First-principles data

With PBE+D3(BJ), we obtain for hexagonal SbVSe$_{4}$ (#187) ((0001) plane strained biaxially by -1%) a cell volume per atom of 21.9 A^3/atom.